Calculated properties

thermal ALD of Rh on Rh(100) from Rh(MeCp)(chd), then O2, doses: 10 Pa for 2 s then 100 Pa for 10 s, with 5 s purges, chd: 1,3-cyclohexadiene by a mean-field microkinetic model on optB88-vdW//rev-vdW-DF2 (worse than guessing on published processes) (remark: this model missed its lab check; the model has no sink for the precursor's carbon, so any that stays limits growth; saturation is unsure, as dense layers rebuild the surface; self-limited growth) => net Rh growth per cycle (200 °C) 1.7 atoms/nm², net Rh growth per cycle (300 °C) 3.3 atoms/nm², net Rh growth per cycle (400 °C) 3.5 atoms/nm²